DFT results

## cubic Al (space group Fm-3m), Ti_Al–Ti_Al defect pair, 108-site supercell
PBEsol on rescaled r²SCAN geometries results
remark: the same calculation in r2SCAN missed its lab check on indium's pairs in Cu and Ag; takes r2SCAN's k-mesh correction, which is too large for this functional
binding energy of the lowest-energy configuration found (positive = attractive): 0.126 eV

## extra sodium atom in amorphous SiOₓ where x = 1.5, charge +1, Fermi level at mid-gap, mean over cells' lowest sites
r²SCAN results
remark: not checked against measurements; the glass is a bond-switching model
dissolution energy relative to bulk Na: -1.01 eV
solution energy relative to a free Na atom: -2.09 eV

## HfO2 on SiO2 (both amorphous), O atom (bonded to 1 Si at 1.65 Å and 2 Hf at 2.14 to 2.32 Å; 2.3 Å from the defect's centre; 1.2 Å into the amorphous HfO2 from the interface) at an O vacancy (charge +2; 2.7 Å into the amorphous HfO2 from the interface) in a stack
HSE06 ΔSCF results
remark: atoms' shifts narrowly missed their lab check; one small model of the interface; includes a wider rearrangement of the stack
EB − ⟨EB⟩ for O 1s (average taken inside the amorphous HfO2 without the defect): 2.08 eV

## STHs (O-O peroxide defect, q = +2) in a-In-Zn-O (In/Zn = 1/3), on atoms within a few Å of an O site at the top of the valence band, originally bonded to Zn at 1.91 Å, Zn at 2.06 Å, Zn at 2.08 Å, In at 2.15 Å, Fermi level at the conduction band minimum, against the perfect film
HSE06 (relaxed in HSE06) results
remark: a learned potential made the glass; not checked against measurements, and a related check on crystals missed; one site in one model
E_f (q = +2): 2.90 eV